{"compound": "TaWMn₄", "space_group": "P3̄m1, No. 164", "method": "r2SCAN", "remark": "metallic, and in good metals electrons carry most of the heat", "bulk over shear modulus": 1.11, "longitudinal sound speed [km/s]": 4.87, "transverse sound speed [km/s]": 3.12, "mean sound speed [km/s]": 3.42, "Debye temperature [K]": 425, "minimum lattice thermal conductivity [W/(m K)]": 1.1}
{"compound": "Mg3Pd4Zn", "space_group": "I4/mmm", "method": "r2SCAN", "mean Bader charge (Mg) [e]": 1.59, "mean Bader charge (Pd) [e]": -1.27, "mean Bader charge (Zn) [e]": 0.30}
{"compound": "Cu₂SbTe", "space_group": "P6̄m2, No. 187", "system": "Mössbauer hyperfine parameters of 121Sb", "method": "r2SCAN", "isomer shift against InSb (Sb) [mm/s]": -2.14, "quadrupole coupling (Sb) [mm/s]": -2.59, "field gradient Vzz (Sb) [×10²¹ V/m²]": 5.92, "field gradient's asymmetry (Sb)": 0.00}
{"compound": "Ca2Pt3Al9", "space_group": "C2/c", "method": "r2SCAN", "states at the Fermi level [per eV per atom]": 0.16}
{"compound": "Cu₆Au₅Ge", "space_group": "Immm, No. 71", "method": "r2SCAN", "states at Fermi level with spin-orbit coupling [per eV per atom]": 0.28}
{"compound": "MnPdRh₂S₈", "space_group": "P2/m, No. 10", "method": "r2SCAN", "mean Bader basin volume (Mn) [Å³]": 11.1, "mean Bader basin volume (Pd) [Å³]": 15.7, "mean Bader basin volume (Rh) [Å³]": 14.9, "mean Bader basin volume (S) [Å³]": 18.5}
{"compound": "Y₈Sb₄AsSe₃", "space_group": "R3̄m, No. 166", "method": "r²SCAN+rVV10", "nearest neighbours (Y–As) [Å]": 2.91, "nearest neighbours (Y–Se) [Å]": 2.95, "nearest neighbours (Y–Sb) [Å]": 3.02}
{"compound": "Ca₂ScPt₄Ge₃", "space_group": "P4̄m2, No. 115", "method": "r2SCAN", "reflectance (450 nm) [%]": 41, "reflectance (550 nm) [%]": 46, "reflectance (633 nm) [%]": 39, "reflectance (650 nm) [%]": 40}